Simulation summary

| Crystal | Symmetry | Case | Functional | Remark | Result |
|---|---|---|---|---|---|
| amorphous Al<sub>2</sub>O<sub>3</sub> with 7.2×10¹⁴ OH/cm² | - | reaction [C4H12NSi]* + Mo(CO)6 → [C4H12NSi]Mo(CO)5* + CO at a full inhibitor layer of bis(dimethylamino)dimethylsilane (bound by SiMe2(NMe2)2 + H* → SiC4H12N* + C2H7N; 1.8 per nm²), in-plane cell area 1.11 nm², pressure of the gas 10 Pa | transition-state theory on rev-vdW-DF2//r²SCAN+rVV10 | not checked against measurements; an unconfirmed saddle; one patch of a glass that a learned potential made; the slab has a lower form; with estimated vibrations | log10 of the net rate per site in s⁻¹ at 150 °C, for this reaction in the absence of competing ones -18.5; log10 of the net rate per site in s⁻¹ at 250 °C, for this reaction in the absence of competing ones -15.2; log10 of the net rate per site in s⁻¹ at 350 °C, for this reaction in the absence of competing ones -12.8 |
| amorphous Ga-Zn oxide (Ga:Zn = 1:1) | - | O atom (bonded to 2 Ga and 2 Zn; to 2 Ga and 1 Zn without the defect; 2.87 Å from the defect) at an O vacancy holding one H (charge +1; as H on metal; the missing O was bonded to 1 Ga and 3 Zn; nearest metals Zn at 1.7 Å, Zn at 1.8 Å, Zn at 2.6 Å, Ga at 3.2 Å and Ga at 3.2 Å) | r2SCAN meta-GGA | such values missed their lab check; a learned potential made the glass; includes a lasting rearrangement of the glass | C_Q(¹⁷O) -4.40 MHz; asymmetry η<sub>Q</sub> of the quadrupole coupling tensor 0.68 |
| gaseous ZnBr | - | name: zinc monobromide | ωB97M-V without VV10//ωB97X-D3(BJ) | not checked against measurements | isotropic static electronic polarizability 8.43 Å3 |
| 3C-silicon carbide | F-43m | Zn<sub>C</sub>, Δμ<sub>i</sub> = 0 for all elements, relative to the elemental phases | rev-vdW-DF2 with HSE06 band edges | not converged with the cell's size; not checked against measurements | energy of defect formation with the Fermi level at the gap centre 6.50 eV; energetically most favorable charge state, Fermi level halfway between VBM and CBM 1 e |